DFT results

[r²SCAN] AlCu11La in C2/m, #12: interband ε_2 at 3 eV = 12, interband ε_2 at 5 eV = 5.6
[r²SCAN] BiCGaY4 in Cmcm, #63: interband ε_2 at 3 eV = 12, interband ε_2 at 5 eV = 8.5
[r²SCAN] MoZn6 in Fm-3m, #225: interband ε_2 at 3 eV = 15, interband ε_2 at 5 eV = 9.8
[r²SCAN] AlRu3Si2 in P4/mmm, #123: interband ε_2 at 0.5 eV = 15, interband ε_2 at 0.75 eV = 4.3, interband ε_2 at 1 eV = 2.0, interband ε_2 at 1.25 eV = 1.3, interband ε_2 at 1.5 eV = 1.6, interband ε_2 at 2 eV = 5.5
[r²SCAN] Al4Au3PtSr2 in P-4m2, #115: interband ε_2 at 3 eV = 6.1, interband ε_2 at 5 eV = 5.3
[r²SCAN] NbCuGaAl in Pmmm: interband ε_2 at 3 eV = 16, interband ε_2 at 5 eV = 12
[r²SCAN] B2La3Pd7 in R-3m, #166: interband ε_2 at 3 eV = 15, interband ε_2 at 5 eV = 7.8
[r²SCAN] LaMgSi in P4/nmm: interband ε_2 at 3 eV = 18, interband ε_2 at 5 eV = 6.4
[r²SCAN] Au11PdSr in C2/m, #12: interband ε_2 at 3 eV = 10, interband ε_2 at 5 eV = 5.2
[r²SCAN] Hf2RuSi2 in Immm: interband ε_2 at 0.5 eV = 46, interband ε_2 at 0.75 eV = 41, interband ε_2 at 1 eV = 36, interband ε_2 at 1.25 eV = 40, interband ε_2 at 1.5 eV = 29, interband ε_2 at 2 eV = 18
[r²SCAN] BiC2GaZr4 in P-6m2, #187: interband ε_2 at 3 eV = 12, interband ε_2 at 5 eV = 10
[r²SCAN] Ga3La2Pt in Fmmm, #69: interband ε_2 at 0.5 eV = 62, interband ε_2 at 0.75 eV = 47, interband ε_2 at 1 eV = 32, interband ε_2 at 1.25 eV = 24, interband ε_2 at 1.5 eV = 18, interband ε_2 at 2 eV = 11